r²SCAN+rVV10 run on Si(001)-(2×1) with SB steps having rebonded edges and H passivation away from the reaction site, reaction Ge2H6(g) → Ge2H5* + H* (dissociative adsorption) at the two atoms of the upper terrace's last dimer (bare Si and bare Si), 4.73 nm² cell finished: d(Ge–Si) at the TS (bond formed) = 3.07 Å, d(H–Si) at the TS (bond formed) = 1.60 Å, TS bond length of the Ge–H bond that is cleaved = 1.79 Å, lower bound on the size of the imaginary frequency along the reaction coordinate at the TS = 126 cm-1